Q: What does r2SCAN give for tetragonal NbFeRuZn (I-4m2)?
A: The field gradient Vzz (Nb) is 1.87 ×10²¹ V/m², the field gradient's asymmetry (Nb) is 0.00, the quadrupole coupling size (Nb) is 14.5 MHz, the highest NQR line (Nb) is 2.41 MHz, the field gradient Vzz (Fe) is 2.84 ×10²¹ V/m² and the field gradient's asymmetry (Fe) is 0.00.

Task: estimate the r2SCAN result for trigonal SrSn2Ge2 (P-3m1).
Answer: field gradient Vzz (Ge) -6.17 ×10²¹ V/m², field gradient's asymmetry (Ge) 0.00, quadrupole coupling size (Ge) 29.3 MHz and highest NQR line (Ge) 4.88 MHz